{"formula": "hafnon (hafnium orthosilicate)", "case": "F interstitial (Fᵢ)", "xc": "DD-RSH-CAM", "remark": "the guest may have taken a host atom's site", "distance from the F atom to its nearest neighbour, Si (charge +3) [Å]": 1.63}